Calculated properties

crystal & space group & system & method & DOS within ~0.4 eV of EF [states/eV per atom] \\
\hline
SnP & P-3m1 & Pb substituting for Sn, 1 in 18 & rev-vdW-DF2 & 0.212 \\